Calculated properties

BaCdAg2Te2F2 in P4mm, tetragonal by r2SCAN -> E_f -1.55 eV per atom
TaZrInAl in P4mm, tetragonal by HSE06 -> E_f -0.27 eV per atom
NbSn2 in Fddd, orthorhombic by PBEsol -> E_f -0.21 eV per atom
PdCrS4 in P2/m, monoclinic by rev-vdW-DF2 -> E_f -0.48 eV per atom
TiNi6P in P4/mmm, tetragonal by PBEsol -> E_f -0.43 eV per atom
HfZrSe4 in P2/m, monoclinic by OFR2 (remark: doubtful: it includes the strain energy of another functional's geometry) -> E_f -1.46 eV per atom
TiRu4Ge3 in I4/mmm, tetragonal by r2SCAN -> E_f -0.47 eV per atom
FeCo4In5 in P4/mmm, tetragonal by PET-OMat-S (machine-learned potential) -> E_f 0.17 eV per atom
CuAlF4 in P-43m, cubic by r2SCAN -> E_f -2.75 eV per atom
C16H4F6As2S2 in P-1, triclinic by rVV10 -> E_f -0.32 eV per atom
Al4Te3Se3 in Cm, monoclinic by r2SCAN -> E_f -0.79 eV per atom
CrRh2Te4 in C2/m, monoclinic by PBEsol -> E_f -0.30 eV per atom
MgZnPI in Pmm2, orthorhombic by PBEsol -> E_f -0.55 eV per atom
MoSn3S7Te in P3m1, trigonal by r²SCAN+rVV10 -> E_f -0.46 eV per atom
ScMgAg2Au3 in C2, monoclinic by r2SCAN -> E_f -0.40 eV per atom
TiRuSi in Pnma, orthorhombic by PET-OMat-S (machine-learned potential) -> E_f -0.81 eV per atom
Ti3CrN4 in R-3m, rhombohedral by SevenNet-0 (machine-learned potential) -> E_f -1.40 eV per atom
Ag2ClI in P3m1, trigonal by PBEsol -> E_f -0.36 eV per atom
W5Ni in Cmmm by PBEsol -> E_f 0.14 eV per atom
Ba2ZrPbO6 in C2/m, monoclinic by r2SCAN -> E_f -2.81 eV per atom
LaScAl2O6 in P-3m1, trigonal by MS0 (remark: doubtful: it includes the strain energy of another functional's geometry) -> E_f -3.34 eV per atom
Nb2Sn3S10 in C2/m, monoclinic by r²SCAN+rVV10+SOC (remark: doubtful: it includes the strain energy of another functional's geometry) -> E_f -0.81 eV per atom
VMnCo4Ga2 in R-3m, rhombohedral, R-3m-type order, 50% pairs of dissimilar atoms by PBEsol -> E_f -0.25 eV per atom
Fe2MoTe6 in C2/m by rVV10 (remark: doubtful: the cells may differ in a second way, such as a distortion that only some of them made, so their differences needn't come from the stated change) -> E_f -0.03 eV per atom